First-principles data

Calculations on the reaction Mo(C2H5)Cl4* → MoCl4* + C2H5* on Mo(110) with harmonic transition-state theory on optB88-vdW//rev-vdW-DF2 (remark: the same calculation in rev-vdW-DF2 missed its lab check on barriers; only an estimate, as no saddle converged; a reactant or product has no intact minimum) yield a log10 of the reverse reaction rate per site in s⁻¹ at unit coverages and 300 °C of -3.4.